(01-15) CaScTa2O3N3 surface (No. 146) | DFT (r2SCAN) | surface energy per unit area 1.51 J/m²
(001) NaBiSe2 surface (No. 92) | r²SCAN+rVV10 | surface energy per unit area 0.39 J/m²
(110) Cs2Hf6O13 surface (No. 12) | DFT (r2SCAN) | surface energy per unit area 0.88 J/m²
fluorite TiO2 (Fm-3m), (311) surface | DFT (r2SCAN) (remark: perhaps lowered by a distortion) | surface energy per unit area 0.71 J/m² [experiment: TiO2 (rutile, P42/mnm): mean surface energy 2.2 J/m² (surface enthalpy)]
(21-31) Tl3AsSe3 surface (No. 160) | r²SCAN+rVV10 | surface energy per unit area 0.37 J/m²
(01-12) TlHg3Cd3SnAs3Se12 surface (No. 146) | r²SCAN+rVV10 (remark: may be polar) | surface energy per unit area 0.50 J/m²
(01-18) FrPbAt3 surface (No. 167) | r²SCAN+rVV10 | surface energy per unit area 0.22 J/m²
AcMg2Bi2 (P-3m1), (11-21) surface | r²SCAN+rVV10 | surface energy per unit area 0.57 J/m²
(10-12) Sc2Os3Al surface (No. 194) | DFT (r2SCAN) | surface energy per unit area 2.16 J/m²
(01-11) Zn3GaO3N surface (No. 156) | DFT (r2SCAN) | surface energy per unit area 1.71 J/m²
(210) Zn2Ge3O8 surface (No. 212) | DFT (r2SCAN) | surface energy per unit area 1.17 J/m²
Mg2SnTe4 (I-4), (114) surface | r²SCAN+rVV10 (remark: may be polar) | surface energy per unit area 0.54 J/m²
(102) chalcopyrite BeGeAs2 surface | DFT (r2SCAN) | surface energy per unit area 0.97 J/m²
(112) chalcopyrite MgSnSb2 surface | DFT (r2SCAN) | surface energy per unit area 0.50 J/m²
(110) rock-salt SnSe surface | r²SCAN+rVV10 | surface energy per unit area 0.36 J/m²
(101) Rb2BrCl5 surface (No. 26) | r²SCAN+rVV10 | surface energy per unit area 0.23 J/m²
(3-2-12) Sr6ScAl(BO3)6 surface (No. 148) | DFT (r2SCAN) | surface energy per unit area 1.07 J/m²
(010) B3O2F5 surface (No. 9), same facet, different termination | DFT (r2SCAN) | surface energy per unit area 0.07 J/m²
(001) PtVB5As2P4O26 surface (No. 3) | DFT (r2SCAN) (remark: may be polar) | surface energy per unit area 0.82 J/m²
AsOCl (P212121), (102) surface | r²SCAN+rVV10 | surface energy per unit area 0.18 J/m²
(10-11) W2OsN surface (No. 187) | DFT (r2SCAN) | surface energy per unit area 3.00 J/m²
(10-14) Mg2SeS surface (No. 166) | r²SCAN+rVV10 | surface energy per unit area 0.73 J/m²
(11-21) Cs2Au3Br surface (No. 164) | r²SCAN+rVV10 | surface energy per unit area 0.50 J/m²
(110) TcAlSi surface (No. 129) | DFT (r2SCAN) | surface energy per unit area 2.21 J/m²